adsorbed N(CH3)2 on ε-TaN(10-11) (N termination) by rev-vdW-DF2 → shortest N–Ta bond length between adsorbate and surface 2.02 Å, longest C-H bond length in the adsorbate 1.11 Å, longest C-N bond length in the adsorbate 1.47 Å